We ran r2SCAN meta-GGA on F substituting for O (next to 4 La) in La2Ir2O7 (Fd-3m) (1 in 28) and found that its D(E) averaged from about 0.4 eV below to about 0.4 eV above EF is 0.398 states/eV per atom.